Simulation summary

OsAl [Pm-3m], stoichiometric crystal by RPBE + transition-state theory with r2SCAN vibrations (remark: the same calculation in r2SCAN missed its lab check on diffusion in compounds; uses lower magnetic states in which it wasn't relaxed; a lower path may exist) => Arrhenius activation energy at 300 °C of the net-transport (not tracer) diffusivity of whole formula units 4.85 eV, log10 of the net-transport (not tracer) diffusivity of whole formula units in cm²/s at 100 °C -63.6, log10 of the net-transport (not tracer) diffusivity of whole formula units in cm²/s at 300 °C -40.8, log10 of the net-transport (not tracer) diffusivity of whole formula units in cm²/s at 400 °C -34.5
gas-phase dissociation BMeI2 → BMeI + I by PBE0-D3(BJ)//ωB97X-D3(BJ) (remark: not checked against measurements) => bond dissociation energy at 0 K 3.50 eV
clean Ru(0001) surface, surface Ru atom (bonded to 9 Ru, and to C of the adsorbate; 0.1 Å above the adsorbate-free surface's top heavy atom) beside intact adsorbed hexafluoroacetylacetone (enol), surface coverage 0.99 nm⁻² by RPBE ΔSCF on r2SCAN+rVV10 geometries (remark: its lab check passed, but had no case like this) => core-level Ru 3d5/2 binding energy (from the Fermi level, calibrated to one measured line) 279.63 eV, core-level Ru 3d5/2 binding-energy shift (relative to the substrate's own line) -0.36 eV
elemental silicon-I, C–F complex (C_Si–Fᵢ), defect charge of +1 by r2SCAN meta-GGA (remark: such values missed their lab check; one k-point can split like atoms by about 0.3 eV; the frozen core may make Si's shifts 10 to 20% too large) => initial-state Si 2p binding-energy shift from the perfect crystal (one atom 1.2 Å from the defect's centre) 2.00 eV, initial-state Si 2p binding-energy shift from the perfect crystal (mean over 2 atoms 2.5 Å from the defect's centre) 0.98 eV, initial-state Si 2p binding-energy shift from the perfect crystal (one atom 3.1 Å from the defect's centre) 1.44 eV, initial-state Si 2p binding-energy shift from the perfect crystal (mean over 2 atoms 3.2 Å from the defect's centre, the lower in value of 2 sorts there) 0.37 eV, initial-state Si 2p binding-energy shift from the perfect crystal (one atom 3.2 Å from the defect's centre, the higher in value of 2 sorts there) 0.83 eV, initial-state Si 2p binding-energy shift from the perfect crystal (mean over 2 atoms 3.4 Å from the defect's centre) 0.41 eV
wurtzite GaN with B on 4.17% of the cation sites, stress-free, one quasi-random Ga46B2N48 cell by DFT (PBEsol) (remark: not checked against measurements) => lattice constant a 3.156 Å, lattice constant c 5.144 Å
m-ZrO₂(-111) hydroxylated with 4.5 bridging OH nm⁻², reaction [C2H5O]* + HfCl4 → Cl* + [C2H5O]HfCl3 at a full inhibitor layer of ethanol (bound by EtOH + OH* → C2H5O* + H2O; 4.5 per nm²), less one molecule per cell,, surface cell area 1.33 nm² by ωB97M-V//r2SCAN+rVV10 (remark: not checked against measurements) => reaction energy (from the separated reactants to the separated products) -0.27 eV
monoclinic hafnium dioxide [P2₁/c], Hf-site vanadium, M_tot = 1 μ_B at q = +2, M_tot = 0 μ_B at q = +1 by DD-r2SCAN + one-dimensional multiphonon theory with HSE06 coupling (remark: the same atoms are lower as another defect; the host also self-traps holes; from an extrapolated curve; such values missed their lab check badly, and real capture can be far faster) => direct multiphonon capture cross-section at 300 K (hole capture at charge +1) 3e-18 cm²
SiHCl₂(ads) → SiHCl(ads) + Cl(ads) on Si-terminated tetragonal WSi₂(112) by harmonic transition-state theory on RPBE//rev-vdW-DF2 (remark: the surface itself rearranges) => log10 of the forward rate constant in s⁻¹ (200 °C) 6.0, log10 of the forward rate constant in s⁻¹ (300 °C) 7.1, log10 of the forward rate constant in s⁻¹ (400 °C) 7.8, log10 of the backward rate constant in s⁻¹ (300 °C, per site at unit coverages) 4.7
clean TiN (100) facet, reaction Mo(MeCp)(CO)2(NO) → Mo(MeCp)(CO)2(NO)* (between the inhibitors; Mo(MeCp)(CO)2(NO) = dicarbonyl(methylcyclopentadienyl)(nitrosyl)molybdenum) at a full inhibitor layer of acetylacetone (enol) (bound by Hacac → C5H7O2* + ½ H2; 3.4 per nm²), less one molecule per cell,, surface cell area 1.78 nm² by optB88-vdW//r2SCAN+rVV10 (remark: not checked against measurements; the top may be a constrained point on the way into the layer) => transition-state energy (relative to the separated reactants) 0.00 eV, activation barrier (from the adsorbed state) 0.71 eV
gas-phase reaction Pd(triaz)2 → Pd(triaz) + triaz, triaz: 1,3-diisopropyltriazenido by ωB97M(2)//PBE0-D3(BJ) (remark: not checked against measurements) => bond dissociation enthalpy at 298 K 349.0 kJ/mol
SiCl₂CH₃* → SiClCH₃* + Cl* on Ir(111) by r2SCAN+rVV10//rev-vdW-DF2 (remark: not checked against measurements) => reaction energy (each species adsorbed separately) -0.58 eV
gas-phase reaction AlH2I → AlH2 + I by a collision-limit estimate on ωB97M-V//PBE0-D3(BJ) (remark: not checked against measurements) => log10 of an upper bound on the high-pressure rate constant in s⁻¹ (200 °C) -22.3, log10 of an upper bound on the high-pressure rate constant in s⁻¹ (300 °C) -15.6, log10 of an upper bound on the high-pressure rate constant in s⁻¹ (400 °C) -10.9
tetragonal P42/nmc ZrO₂ co-doped with Y on 3.12% of cation sites and F on 1.56% of anion sites, σ = 0, single SQS configuration, Zr₃₁YO₆₃F by DFT-LDA (remark: the same calculation in r2SCAN+rVV10 missed its lab check) => mean static permittivity (at fixed strain) 39.6, lowest principal static permittivity (at fixed strain) 20.4, middle principal static permittivity (at fixed strain) 48.2, highest principal static permittivity (at fixed strain) 50.2
the gas-phase ion-pair formation e⁻ + ZnEt(NH2) → ZnEt⁺ + NH2⁻ + e⁻ by CCSD(T)//ωB97X-D3(BJ) (remark: not checked against measurements) => thermochemical threshold energy at 0 K 9.93 eV
alpha-stannous oxide [P4/nmm], Sn-site Zn (Zn_Sn) by r2SCAN+rVV10 => Bader charge of the Zn atom (defect charge 0) 1.24 e
densified glassy SiO₂, reaction Si-O + HF → Si-F + H-O of one molecule with one Si-O bond, single 1.65 Å bond picked for low TS energy, attacked Si 4-fold coordinated by O, leaving O 2-fold coordinated by Si, bond angle at that O 124° by rev-vdW-DF2 on r2SCAN+rVV10 geometries (remark: not checked against measurements; the glass is a bond-switching model) => energy of the molecule beside the bond before it reacts (relative to the free gas and the empty glass) 0.03 eV
water attack on cluster-modeled SnO₂ (Sn(OH)₂F-OSn(OH)₃) with Sn-O bond rupture in aqueous solution, 3 extra explicit H2O, pure water, hydrolysis reaction by r2SCAN-D4/SMD//B3LYP-D4 (remark: this method missed its lab check; the metal has fewer neighbors than in many solids, so may react far more easily than its film; the metal may hold too few waters; ωB97M-V's barriers on metals are below measured ones; forms with a further bridge, which can be much lower, were left out) => Gibbs energy barrier at 25 °C (largest rise from the reactants or any minimum reached first) 44.9 kJ/mol, log10 of the Eyring rate per bond in s⁻¹ (25 °C, in pure water) 4.9
InGaZnO4 (R3m) with Lu on 6.25% of the Zn sites (7.7×10²⁰ cm⁻³), crystal with Ga and Zn in separate layers, periodic array of neutral dopants, at the undoped r2SCAN lattice, no spin-orbit coupling by TASK on r2SCAN geometries (remark: not checked against measurements) => Fermi level above the conduction band edge 0.911 eV
copper (Cu) [Fm-3m], brittle cleavage along a (111) sheet of Si solutes occupying Cu lattice sites, Γ_Si = 4.52 nm⁻² (1 per 4 primitive 2D cells), cell charge q = 0, cleaved between atomic planes spaced by 2.06 Å by PBEsol on rescaled r2SCAN geometries (remark: not checked against measurements) => change in the rigid work of separation per Si atom (from the pure crystal's) -0.42 eV, peak traction (in rigid separation, estimated at r2SCAN's peak opening) 22.4 GPa, relative change in the peak traction (from the pure crystal's, estimated at r2SCAN's peak opening) -5.6 %
bare NiSi(010), in the setting Pnma, whose b is the shortest axis, full inhibitor layer of (dimethylamino)trimethylsilane (bound by SiMe3(NMe2) → SiC5H14N* + ½ H2), 1.13 nm² cell, 0.9 molecules per nm² by r2SCAN+rVV10 (remark: another form might fill its gaps; the full layer is bonded otherwise than a lone molecule; the slab has a lower form) => work function 3.29 eV
polar o-phase (Pca21) HfO₂ containing uncompensated O vacancies at a site concentration of 4.69%, crossing pathway (O through the cation planes, via Pbcm), uniform ferroelectric switching in a Hf₃₂O₆₁ supercell at zero stress by DFT (PBEsol) (remark: not checked against measurements) => switching barrier 130.9 meV per formula unit, energy of the reversed state relative to the start, with the dopants left in place 0.1 meV per formula unit, spontaneous polarization (half the charge switched along c) 65.7 μC/cm²
wurtzite AlN alloyed with Mg and Ti at 12.5% and 12.5% of the cation sites, respectively, σ = 0, single SQS configuration, Al₃₆Mg₆Ti₆N₄₈ by r2SCAN meta-GGA => static permittivity perpendicular to c (at fixed strain) 8.99, static permittivity along c (at fixed strain) 11.42
bare Au(111), ordered monolayer of the phosphonic acid C10H6F17O3P (R-PO(OH)2 → RPO3H* + ½ H2, R = 1H,1H,2H,2H-perfluorodecyl), 3.43 molecules per nm², 1 per cell by r2SCAN+rVV10 on rev-vdW-DF2 geometries (remark: not checked against measurements; without the herringbone reconstruction) => reaction energy per molecule (from the uncoated surface and the gas, negative if favourable) -1.40 eV, work function of the uncoated surface 5.26 eV
β-Si3N4 [P63/m], Fe migration by the interstitial mechanism, path: the lowest for long-range travel along one line, charge +1 by r2SCAN meta-GGA (remark: not checked against measurements) => migration barrier 0.54 eV, migration volume (positive if pressure raises the barrier) 0.7 Å³